## CuInSn in P42/mmc, #131, on the lattice of AuInSn
DFT-PBEsol results
calculated bandgap energy: 0.00 eV

## BaAu2P2 in P21/m, #11
DFT-HSE06 results
calculated bandgap energy: 0.00 eV

## CaLa2GeN in P4/mmm, #123, on the lattice of CaLa2SnN
rev-vdW-DF2 results
calculated bandgap energy: 0.00 eV

## Al7P3As3Sb in R3m, #160, on the lattice of Ga7P3As3Sb
DFT-HSE06 results
calculated bandgap energy: 0.74 eV

## gadolinium arsenate in I41/amd, #141, +2.25% shear strain between [110] and [001]
DFT-r2SCAN results
calculated bandgap energy: 4.73 eV

## AlB2N3 in Imm2, -0.5% uniaxial strain along [010]
DFT-r2SCAN results
calculated bandgap energy: 3.69 eV

## Rb2HfCl6 in P-3m1, on the lattice of Rb2TiCl6
CAM-B3LYP results
calculated bandgap energy: 8.48 eV

## GeSi7 in Cm, #8, -2.4% biaxial strain in the (001) plane, other dimensions held
GW (G₀W₀@r2SCAN) results
calculated bandgap energy: 0.96 eV